Computed values

Within r2SCAN+rVV10 on rescaled rev-vdW-DF2 geometries, a single Ir-for-Si substitution in the terminating Si plane of NiSi2(111) (iridium relaxes away from the ideal site) (remark: the same calculation in rev-vdW-DF2 missed its lab check on pure metals) is found to have a substitution energy of Ir for Si relative to bulk Ir and bulk Si of 0.84 eV and an impurity segregation energy, E(this site) − E(same site type 4.6 Å deep) of 0.76 eV.